scission of surface-bound CH2C into surface-bound CH2 and a carbon adatom on Mo(111) by optB88-vdW//rev-vdW-DF2 (remark: not checked against measurements) -> ΔEr (each adsorbed species calculated separately) 0.28 eV
the gas-phase ion-pair formation e⁻ + FeH2(CO)4 → FeH(CO)4⁺ + H⁻ + e⁻ by B2GP-PLYP-D3(BJ)//ωB97X-D3(BJ) (remark: not checked against measurements; the double hybrid and the other functionals disagree) -> 0 K thermochemical limit for the reaction 11.17 eV
gas-phase dissociation Ir(C5Me5)(C2H4) → Ir(C2H4) + C5Me5 by r2SCAN-D4//ωB97X-D3(BJ) (remark: not checked against measurements) -> BDE at 0 K 3.99 eV
the reaction RhCp(CO)* → Rh(CO)* + (Cp)* on Al/Rh-terminated RhAl(110) by rev-vdW-DF2 -> breaking Rh-C bond distance at the TS 3.12 Å, imaginary frequency of the transition state (magnitude, rigid slab) 84 cm⁻¹, net adsorbate charge at the transition state from Bader analysis -1.30 e, ZPE correction to Ea,fwd -0.08 eV
gas-phase reaction AlCl2(NHiPr) → AlCl2 + NHiPr by a collision-limit estimate on r2SCAN-D4//PBE0-D3(BJ) (remark: not checked against measurements) -> common logarithm of an upper bound on the high-pressure-limit rate constant in s⁻¹ at 200 °C -23.4, common logarithm of an upper bound on the high-pressure-limit rate constant in s⁻¹ at 300 °C -15.8, common logarithm of an upper bound on the high-pressure-limit rate constant in s⁻¹ at 400 °C -10.5
the gas-phase dissociative ionization e⁻ + ZnCl(dmae) → ZnCl⁺ + dmae + 2 e⁻, dmae: 2-dimethylaminoethoxo by PBE0-D3(BJ)//ωB97X-D3(BJ) (remark: not checked against measurements) -> 0 K thermochemical limit for the reaction 12.94 eV
amorphous InGaZnO4, O atom (bonded to 1 In, 1 Ga and 2 Zn at 1.86 to 2.19 Å), defect-free, melt-quenched sample 2 by r2SCAN with semicore states (remark: such values missed their lab check; a learned potential made the glass) -> NQCC C_Q for ¹⁷O 4.81 MHz
orthorhombic CaPtGe in No. 62, after r2SCAN structural relaxation, unit cell with b < a < c by LAK + Boltzmann transport with a constant mean free path (remark: the same calculation in r2SCAN missed its lab check) -> apparent Hall density at T = 295 K based on the magnitude of the average RH 11.7 ×10²² cm⁻³, ratio of Hall mobility to mean free path (in nm) at 295 K 0.304 cm²/Vs
amorphous Ga-Zn-O with Ga:Zn = 1:1, O atom (neighbours Ga at 1.82 Å (which has 3 O), Ga at 1.88 Å (4 O), Zn at 2.04 Å (4 O); 3.07 Å from the defect) at an O vacancy (charge +1; the missing O was bonded to 2 Ga and 1 Zn; nearest metals Ga at 1.9 Å, Zn at 2.2 Å, Ga at 2.9 Å, Ga at 3.0 Å and Ga at 3.6 Å) by LAK on r2SCAN geometries (remark: a learned potential made the glass; this form is never the stable one in HSE06) -> s-orbital spin population in the atom's PAW sphere 0.006 electrons, atomic p spin population (PAW sphere) 0.084 electrons
dissociation of adsorbed cyclo[CH2CH2CH2CH2CH2CH] into cyclo[CH2CH2CH2CH2CHCH]* and H* on Rh(111) by optB88-vdW//rev-vdW-DF2 (remark: not checked against measurements) -> ΔEr (each adsorbed species calculated separately) -0.25 eV
amorphous In-Ga-O with In:Ga = 1:5, In atom (with a share of the trapped electrons; neighbours O at 2.23, 2.43, 2.44 and 2.44 Å; nearest metal Ga at 3.04 Å; 2.01 Å from the defect) at an O vacancy holding one H (charge -1; as H on metal; the missing O was bonded to 1 In and 2 Ga; nearest metals Ga at 1.9 Å, In at 2.0 Å, Ga at 2.4 Å, Ga at 3.4 Å and Ga at 3.6 Å) by r2SCAN (remark: a learned potential made the glass; metals trap two of the electrons, and in HSE06 such forms are almost never as stable as charge +1) -> ns(defect) − ns(no defect) within the same atom's sphere 0.35
wurtzite AlN with Dy on 4.17% of the cation sites, stress-free, one quasi-random Al46Dy2N48 cell by r2SCAN+rVV10 -> crystal volume per cation-sublattice site 21.27 Å^3, ratio of lattice constants c/a 1.598, average internal structural parameter u 0.3824